{"formula": "bare, unpassivated (110) InP", "case": "C atom (in C2H6In; bonded to 3 H and In; C-In 2.23 Å) of reacted InMe3 (split into C2H6In (on In and P) and CH3 (on P)), coverage = 0.68/nm2", "xc": "r²SCAN ΔSCF on r²SCAN+rVV10 geometries", "remark": "its lab check passed, but had no case like this; other products may be lower", "core-level C 1s binding energy (from the vacuum level of the adsorbate-free surface, calibrated to one measured line) [eV]": 288.19}
{"formula": "LaF₃ (0001)", "case": "ligand transfer F* + TiCl4 → Cl* + TiFCl3, which hands Cl to a top La atom (originally bonded to 9 F; already with 2 Cl in place of as many F), cell area 1.33 nm²", "xc": "r²SCAN+rVV10", "remark": "not checked against measurements", "adsorption energy before reaction (negative if bound) [eV]": -1.26}
{"formula": "fluorinated (0001)-oriented alpha-phase Al₂O₃, fluorine areal density 10.2×10¹⁴ cm⁻²", "case": "ligand transfer F* + AlH(CH3)2 → H* + AlF(CH3)2, which hands H to a top Al atom (originally bonded to 2 O and 2 F), cell area 1.37 nm²", "xc": "r²SCAN+rVV10", "remark": "the saddle may be that of another motion; the starting site has a lower form", "zero-point correction to the activation barrier (from the adsorbed state) [eV]": -0.02, "zero-point correction to the transition-state energy (relative to the separated reactants) [eV]": 0.07}
{"formula": "OH-terminated α-cristobalite SiO₂(101) bearing 4.9 single Si–OH groups per square nanometer", "case": "Sb atom (in C8H24GeO2SbSi2; bonded to Ge and 2 Si) of the adsorbed product of the step O-Ge(OMe)3* + Sb(SiMe3)3 → O-Ge(OMe)2(Sb(SiMe3)2)* + SiMe3(OMe) (earlier: Ge(OMe)4 binds at O-H and loses OMe as MeOH), coverage = 0.61/nm2", "xc": "r²SCAN on r²SCAN+rVV10 geometries", "remark": "the product may have lower forms; less sure, as electrons probably drifted into a level that the hole pulls down", "Bader charge of Sb (with the core hole, counting its charge) [e]": -0.45, "adsorbate's gain of Bader electrons with the core hole (which overstates the charge transfer)": 0.11}
{"formula": "an extra B atom in amorphous Ru70Ta30", "case": "relaxed from the largest voids, mean over sites", "xc": "PBEsol on r²SCAN geometries", "remark": "not checked against measurements; a learned potential made the glass", "solution energy (against bulk B) [eV]": -1.03, "solution energy at the easiest hop's saddle (against bulk B) [eV]": 0.10}
{"formula": "GaSb", "sg": "F-43m", "case": "Be on Ga's site at the coherent twin boundary on (111), a rotation twin, charge -1", "xc": "r²SCAN", "remark": "not checked against measurements", "segregation energy (on the site nearest the fault plane, negative if bound, from the side of the polar fault on which the guest's energy is lower) [eV]": 0.039, "segregation energy (on the lowest site near the fault, negative if bound, from the side of the polar fault on which the guest's energy is lower) [eV]": 0.008}
{"formula": "single Co adatom on Ta(110) with Cu in a quarter of its top layer", "xc": "RPBE", "remark": "the same calculation in r2SCAN+rVV10 missed its lab check on metal adatoms; the adatom is metastable, as it's lower once it enters or rearranges the surface; functionals disagree on its spin; the added element's arrangement is assumed", "adsorption energy from the free atom (negative if bound) [eV]": -4.088}
{"formula": "one excess Y atom in amorphous carbon hydrogenated to 36 at.% H", "case": "εF = Eg/2, referenced to the VBM", "xc": "HSE06 on r²SCAN geometries", "remark": "not checked against measurements; the glass is a bond-switching model; the cell was lower at charge 0, which isn't counted", "most stable charge state [e]": 1}